Calculated properties

formula  symmetry  case  theory  remark  result
NbV2S6  P-31m  -  rVV10  -  formation energy -1.0 eV/atom
HgZnO2  R-3m  (10-10) surface, 4.6 Å film  r2SCAN  -  work function 4.9 eV
cubic Cs2RbGaF6(110)  Fm-3m  9.7 Å film  rev-vdW-DF2  -  ionization energy 7.1 eV
monoclinic Sc6As2PSb3  C2/m  -  SOGGA11  -  volume 23 Å³/atom
In3Se4  R-3m  Sb substituting for In (6-fold site), 1 in 12  r2SCAN  doubtful: it includes the strain energy of another functional's geometry  substitution energy 1.4 eV
tetragonal VMoRu(101)  P4/nmm  11.5 Å film  PBEsol  -  work function 4.1 eV
Fe2PtPd  P4/mmm  -  PBEsol  -  bulk modulus 216 GPa
hexagonal La3CoGaS7  P6_3  -  r²SCAN+rVV10  -  largest spin moment on one atom 2.484 μB